DFT results

Crystal	System	Method	Remark	Result
SiO2(101) (α-cristobalite, single SiOH: 4.9 nm⁻²)	C atom (in C2H7GaN; bonded to 3 H and C) of the adsorbed product of the step O-GaEt2* + NH3 → O-GaEt(NH2)* + C2H6 (earlier: GaEt3 binds at O-H and loses Et as C2H6), θ = 0.61 nm⁻²	r2SCAN on r2SCAN+rVV10 geometries	the product may have lower forms	ground-state QTAIM charge of C 0.01 e; Bader charge of C with the core hole (hole charge included) -1.06 e; ΔN_Bader of the adsorbate (core-hole state minus ground state, overestimates charge transfer) 0.08
bare (10-10) face of AlN	C atom (bonded to O and 2 C, and to N of the surface) of intact adsorbed hexafluoroacetylacetone (enol), θ = 1.08 nm⁻²	r2SCAN on r2SCAN+rVV10 geometries	at best metastable, as a reacted form is lower	ground-state QTAIM charge of C 0.94 e; Bader charge of C with the core hole (hole charge included) -0.17 e; ΔN_Bader of the adsorbate (core-hole state minus ground state, overestimates charge transfer) 0.60
hydroxylated (0001) surface of hexagonal La2O3 with 10.0 OH groups per nm²	C atom (in C6H18N3Zr; bonded to 3 H and N; one of 6 alike) of the adsorbed product of the step O-H* + Zr(NMe2)4 → O-Zr(NMe2)3* + HNMe2, θ = 0.83 nm⁻²	r2SCAN on r2SCAN+rVV10 geometries	one of several forms of this termination; the surface is metastable, as it has a lower form; the product may have lower forms	ground-state QTAIM charge of C 0.38 e; CLS_max − CLS_min for C 1s over like atoms (initial state) 0.39 eV
adsorbate-free Co(0001)	C atom (in C5H5Co; bonded to H, 2 C and Co; one of 5 alike) of the adsorbed product of the step Co(C5H5)(CO)* → Co(C5H5)* + CO* (earlier: CoCp(CO)2 dissociates at its bond to CO), θ = 1.19 nm⁻²	r2SCAN on r2SCAN+rVV10 geometries	the product may have lower forms	ground-state QTAIM charge of C -0.15 e; Bader charge of C with the core hole (hole charge included) -1.26 e; ΔN_Bader of the adsorbate (core-hole state minus ground state, overestimates charge transfer) 0.80